Computed values

Q: What does r2SCAN+rVV10 with HSE06 band edges give for the orthorhombic BaTiO3(100)/tetragonal Cu2ZnGeSe4(001) heterointerface?
A: The valence offset (film less substrate) is -2.10 eV and the conduction offset (film less substrate) is 0.62 eV.